Calculated properties

r²SCAN+rVV10 predicts that the reaction SiF4(g) → SiF3* + F* (dissociative adsorption) at two neighbouring top atoms (bare Si and bare Si) on 4H-SiC(0001) with H on all other sites (0.98 nm² supercell) has a Si-Si bond length of the newly formed bond in the product of 2.41 Å and a F-Si internuclear distance across the new bond in the optimized product structure of 1.60 Å.